First-principles data

r²SCAN gives B3 C4 Lu4 [#2] a dip position in the reflection spectrum of 480 nm and a reflectivity at the bottom of the spectral dip of 29 %.
r²SCAN predicts that Au1 S4 Zr2 [#227] has a dip position in the reflection spectrum of 500 nm and a reflectivity at the bottom of the spectral dip of 32 %.
r²SCAN gives Ba1 Ir1 Zn2 [#63] a dip position in the reflection spectrum of 450 nm and a reflectivity at the bottom of the spectral dip of 49 %.
r²SCAN predicts that Ca2Pd4AlSn3 [P-4m2] has a dip position in the reflection spectrum of 620 nm and a reflectivity at the bottom of the spectral dip of 64 %.
r²SCAN gives NiAuGa [C2/m] a dip position in the reflection spectrum of 440 nm and a reflectivity at the bottom of the spectral dip of 48 %.
r²SCAN gives ordered Hf$_{0.5}$Ti$_{0.5}$As [#164] a dip position in the reflection spectrum of 500 nm and a reflectivity at the bottom of the spectral dip of 38 %.
r²SCAN gives Ca5Pt2Sb [I4/mcm] a dip position in the reflection spectrum of 540 nm and a reflectivity at the bottom of the spectral dip of 33 %.
r²SCAN predicts that Co1 Nb1 Si1 [#129] has a dip position in the reflection spectrum of 420 nm and a reflectivity at the bottom of the spectral dip of 48 %.
r²SCAN predicts that As2 La1 Rh1 Ru1 [#119] has a dip position in the reflection spectrum of 560 nm and a reflectivity at the bottom of the spectral dip of 47 %.
r²SCAN gives Ce1 Co1 H1 P1 [#129] a dip position in the reflection spectrum of 700 nm and a reflectivity at the bottom of the spectral dip of 46 %.
r²SCAN gives Co1 Si2 Zr6 [#189] a dip position in the reflection spectrum of 410 nm and a reflectivity at the bottom of the spectral dip of 45 %.
r²SCAN gives In1 Rh4 Ti3 [#51] a dip position in the reflection spectrum of 650 nm and a reflectivity at the bottom of the spectral dip of 45 %.